amorphous SiO2 with 4.1 OH per nm², dicarbonyl(cyclopentadienyl)(ethyl)ruthenium adsorbed on a full inhibitor layer of acetic acid (bound by AcOH + OH* → C2H3O2* + H2O; 3.4 per nm²), less one molecule per cell,, 1.45 nm² cell
functional: optB88-vdW//r2SCAN+rVV10
remark: not checked against measurements; one patch of a glass that a learned potential made; the slab has a lower form
energy of molecular adsorption, with negative values meaning bound: -0.91 eV